AgCu5 (P4/mmm, #123), at p = 10 GPa | HSE | computed band gap E_g: 0.0 eV
CdZnTe2 (R3m, #160), sheared by +2.25% between the [1-100] and [0001] axes | DD-r2SCANH | computed band gap E_g: 1.8 eV
NaTaF6 (P4_2/mcm, #132) | vdW-DF (remark: doubtful) | effective mass of electrons: 6.29 m_0
In4AlAs4Sb (R3m, #160) | r²SCAN | lowest q = 0 optical phonon frequency ν_opt (minus sign if imaginary): 32.33 cm-1
NaBe4As3 (R-3m) | r²SCAN | effective mass of electrons: 0.32 m_0
Zn2PBr (P-4m2, #115) | PET-OMAD-S (machine-learned potential) (remark: without LO-TO splitting) | highest Γ-point phonon frequency: 396 cm-1
LaCr2Si2C (P4/mmm, #123), +1% strain applied along the [001] axis | HSE | lowest q = 0 optical phonon frequency ν_opt (minus sign if imaginary): 168.6 cm-1
In3GaAsN2Sb (Cm, #8) | AM05 | DOS near E_F (about ±0.4 eV): 0.161 states/eV per atom
Sr2HfO3F2 (P4/nmm, #129) | HISS | computed smallest direct gap: 6.480 eV
IrPdO4 (Cmmm, #65) | r²SCAN | atomic volume: 11 Å³/atom
AgSnBi (F-43m, #216) | GGA-PBEsol | atomic volume: 27 Å³/atom
Al5As2P3 (R3m) | DFT-LDA | atomic volume: 21 Å³/atom